Simulation summary

low-density a-InGaZnO4 model with ρ = 5.24 g·cm⁻³, In atom (bonded to 5 O; 3.98 Å from the defect) at an O vacancy holding one H (charge -1; as H on metal; the missing O was bonded to 2 Ga and 1 Zn; nearest metals Zn at 1.5 Å, Ga at 1.7 Å, Ga at 2.1 Å, In at 3.3 Å and In at 3.8 Å) | DFT-r2SCAN (remark: not checked against measurements; a learned potential made the glass; metals trap two of the electrons, and in HSE06 such forms are almost never as stable as charge +1; without the cell's charged background, about 0.2 eV higher per unit of positive charge; with the core hole its sign may differ) | initial-state ΔBE(In 1s) vs. the In mean in the defect-free film: -0.01 eV | initial-state In 1s core-level shift (CLS) from the same atom's binding energy in the pristine structure: 0.10 eV